Calculated properties

InN (110) surface [F-43m], 7.1 Å film by PBE+D3(BJ) → ionisation energy 5.27 eV